Calculated properties

compound  space group  functional  EFG tensor eigenvalue Vzz for In [×10²¹ V/m²]  asymmetry parameter of the electric field gradient at In  magnitude of e²qQ/h at the In site [MHz]  In NQR frequency ν_NQR (highest line) [MHz]
Eu3InP3  Pnma  r²SCAN+rVV10  -2.89  0.38  54.0  8.89